First-principles data

a-InGaZnO4 (cooling rate 3 K/ps), O vacancy (charge +1; the missing O was bonded to 2 In, 1 Ga and 1 Zn; nearest metals Ga at 1.5 Å, Zn at 2.0 Å, In at 2.1 Å, In at 2.6 Å and Zn at 3.3 Å); HSE06 on r²SCAN geometries (remark: not checked against measurements; a learned potential made the glass; this form is never the stable one in HSE06); In, Ga and H hyperfine-induced ESR width (SD of the full spectrum about its centre): 46.9 mT; square root of the second central moment of the full EPR spectrum due to In, Ga and H hyperfine interactions without the nucleus contributing most: 13.9 mT; normalized participation ratio of the spin density (~170-atom cell): 0.049
amorphous In-Ga-O with In:Ga = 1:5, O vacancy (charge +1; the missing O was bonded to 3 Ga; nearest metals Ga at 1.5 Å, Ga at 1.9 Å, Ga at 2.1 Å, Ga at 3.2 Å and Ga at 3.5 Å); LAK on r²SCAN geometries (remark: not checked against measurements; a learned potential made the glass; this form is never the stable one in HSE06); In, Ga and H hyperfine-induced ESR width (SD of the full spectrum about its centre): 92.0 mT; square root of the second central moment of the full EPR spectrum due to In, Ga and H hyperfine interactions without the nucleus contributing most: 13.8 mT; normalized participation ratio of the spin density (~180-atom cell): 0.034
amorphous In-Ga-Zn oxide (In:Ga:Zn = 2:1:1), O vacancy (charge +1; the missing O was bonded to 2 In and 1 Ga; nearest metals In at 2.0 Å, In at 2.1 Å, Ga at 2.8 Å, Zn at 3.7 Å and Ga at 3.8 Å); r2SCAN (remark: not checked against measurements; a learned potential made the glass; this form is never the stable one in HSE06); In, Ga and H hyperfine-induced ESR width (SD of the full spectrum about its centre): 417.6 mT; square root of the second central moment of the full EPR spectrum due to In, Ga and H hyperfine interactions without the nucleus contributing most: 54.8 mT; normalized participation ratio of the spin density (~170-atom cell): 0.035
amorphous Ga-Zn-O with Ga:Zn = 5:1, O vacancy (charge +1; the missing O was bonded to 2 Ga and 1 Zn; nearest metals Ga at 1.7 Å, Ga at 2.5 Å, Zn at 2.8 Å, Ga at 3.4 Å and Ga at 3.6 Å); HSE06 on r²SCAN geometries (remark: not checked against measurements; a learned potential made the glass; it may ionize in a larger cell; this form is never the stable one in HSE06); In, Ga and H hyperfine-induced ESR width (SD of the full spectrum about its centre): 75.7 mT; square root of the second central moment of the full EPR spectrum due to In, Ga and H hyperfine interactions without the nucleus contributing most: 30.8 mT; normalized participation ratio of the spin density (~170-atom cell): 0.051